DFT results

PBEsol run on IrCo2Pt [R-3m] finished: magnetic moment = 0.9 μB/atom
LDA run on PtSnV2Se8 [#12] finished: magnetic moment = 0.2 μB/atom
LDA run on rutile VO2 [P42/mnm] finished: magnetic moment = 0.3 μB/atom
r2SCAN run on Nb3CoC4 [Pm-3m] finished: magnetic moment = 0.2 μB/atom
HISS run on Mo2VO6 [#136], (001) surface, 4.2 Å thick film finished: magnetic moment = 0.3 μB/atom
HSE06 run on KCoCl3 [#194], (10-10) surface, 17.7 Å thick film finished: magnetic moment = 0.6 μB/atom
HSE06 run on FeHgO [#12], (100) surface, 4.3 Å thick film finished: magnetic moment = 1.3 μB/atom
r2SCAN run on Mn2Ge [#194], (10-10) surface, 14.2 Å thick film finished: magnetic moment = 2.1 μB/atom